Cs₂YScO₄ (Cmc2₁, orthorhombic)
functional: PBE
ρ: 3.89 g cm⁻³
energy relative to competing phases: 56 meV atom⁻¹
cohesive energy per atom: 5.37 eV/atom

MgV₂O₃ (P3̄m1, trigonal)
functional: r2SCAN+U
ρ: 4.91 g cm⁻³

CsTl₃F₄ (Cm, monoclinic)
functional: r2SCAN
ρ: 7.12 g cm⁻³
cohesive energy per atom: 3.42 eV/atom

ν-DyBO3 (P-1)
functional: r2SCAN
ρ: 6.64 g cm⁻³
energy relative to competing phases: 17 meV atom⁻¹
experiment: density = 7.113 g/cm³ (χ-DyBO3 (triclinic), polymorph made under high pressure)

BaFe2O4 (P6322)
functional: r2SCAN+rVV10
ρ: 4.70 g cm⁻³
energy relative to competing phases: 18 meV atom⁻¹
cohesive energy per atom: 5.53 eV/atom
experiment: BaFe2O4 (hexagonal, P63/mmc): density = 4.78 g/cm³ (298 K, X-ray)

LiAgS (Cmme, orthorhombic)
functional: PBEsol
ρ: 4.65 g cm⁻³

Gd₂Pt₁₅In₃ (R3̄m, rhombohedral)
functional: r2SCAN
ρ: 17.81 g cm⁻³
energy relative to competing phases: 21 meV atom⁻¹
cohesive energy per atom: 5.67 eV/atom
density of states at the Fermi level: 0.78 per eV per atom

Li2ScVSn2 (P-3m1)
functional: r2SCAN
ρ: 5.17 g cm⁻³
cohesive energy per atom: 3.48 eV/atom
density of states at the Fermi level: 0.29 per eV per atom

NHCl4 (P-1)
functional: r2SCAN+D3
ρ: 1.94 g cm⁻³

AgF3 (R-3c)
functional: r2SCAN
ρ: 4.45 g cm⁻³

Rh₂As (Fm3̄m, cubic)
functional: r2SCAN
ρ: 10.11 g cm⁻³
cohesive energy per atom: 5.11 eV/atom
density of states at the Fermi level: 0.341 per eV per atom

Ac₂NiMnO₆ (P4/mmm, tetragonal)
functional: r2SCAN+U
ρ: 9.06 g cm⁻³
energy relative to competing phases: 45 meV atom⁻¹
density of states at the Fermi level: 0.09 per eV per atom